We ran r2SCAN meta-GGA on BaTa3Zn5 (P-3m1) and found that its computed band gap is 0.00 eV.
When FeAl2Ge (P2/m) is calculated with r2SCAN meta-GGA, the volume is 15.4 Å³/atom.
We ran r2SCAN meta-GGA on LaThCo4B4 (P4/mmm) and found that its volume is 12.9 Å³/atom.
We ran r2SCAN meta-GGA on W4Fe4Si3As (P-43m) and found that its bulk modulus is 248 GPa.
When Ni2P2O7 (C2/m) is calculated with r2SCAN+U, the formation energy is -2.09 eV/atom.
When V3Sb2 (P2_1/m) is calculated with r2SCAN+rVV10, the volume is 18.1 Å³/atom.
We ran r2SCAN+rVV10 on Pt2SnVSe6 (P1) and found that its volume is 21.4 Å³/atom.
We ran r2SCAN+rVV10 on the (0001) surface plane of Tl2O (P-3m1) and found that its surface energy is 0.19 J/m2.
We ran r2SCAN meta-GGA on Ti4CoIr (I4_1/amd) and found that its formation energy is -0.53 eV/atom.
When Fe7Co8In (Pm-3m) is calculated with r2SCAN meta-GGA, the largest atomic moment is 3.12 μB, the magnetisation is 2.12 T, the size of the spin polarisation at Fermi level is 34 % and the lead of parallel spins over the best other order is 243 meV per magnetic atom.
We ran HSE06 hybrid DFT on NiAlSb (F-43m) and found that its computed band gap is 0.00 eV.
We ran r2SCAN meta-GGA on Er8Lu4C9 (I-42d) (spin-restricted) and found that its density is 10.45 g/cm³.
We ran r2SCAN meta-GGA on La3Th4Ga3 (P4/mbm) and found that its magnetic moment is 0.00 μB/atom.
We ran r2SCAN meta-GGA on SrCdGa4O8 (Imm2) and found that its volume is 13.3 Å³/atom.
When NiMo2O7 (Pc) is calculated with r2SCAN+U+rVV10, the magnetic moment is 0.00 μB/atom.
When Cs4SnTe4 (I-42m) (temperature: 300, carriers: electrons, doping: 19) is calculated with r2SCAN meta-GGA, the mobility of electrons at 300 K by AMSET along the second-best axis is 0.0 cm²/(V s), the share of polar phonons in the pure crystal's scattering of electrons at 300 K is 99 %, the rate at which polar phonons scatter electrons in the pure crystal at 300 K is 799.7 per ps, the mobility with 10¹⁹ electrons per cm³ at 300 K by AMSET is 1 cm²/(V s), the conductivity with 10¹⁹ electrons per cm³ at 300 K by AMSET is 1 S/cm and the electrons' deformation potential is 0.2 eV.
When PdPtS2 (R-3) is calculated with HSE06 hybrid DFT, the formation energy is -0.54 eV/atom.
We ran HSE06+D3 on Cu5Se3 (Pmmn) and found that its volume is 16.3 Å³/atom.
We ran r2SCAN+U on CuNiRu2O6 (Pc) and found that its volume is 10.3 Å³/atom.
When LaCu3Sb2 (C2/m) (spin-restricted) is calculated with r2SCAN+rVV10, the volume is 20.1 Å³/atom.
When BaMgTe2 (Pnma) is calculated with r2SCAN+rVV10, the magnetic moment is 0.00 μB/atom.
We ran r2SCAN+rVV10 on YAgTa2Te6 (P-1) and found that its formation energy is -0.65 eV/atom.
We ran r2SCAN meta-GGA on MgAl3GeN5 (Pm) and found that its volume is 10.9 Å³/atom.
When the (011) surface plane of Ta24Os5Au3 (C222) is calculated with r2SCAN meta-GGA, the surface energy is 3.16 J/m2.